Computed values

formula, symmetry, functional, volume [Å³ per atom]
HgZnSSe, P3m1, PET-MAD-S 1.6 (machine-learned potential), 24.4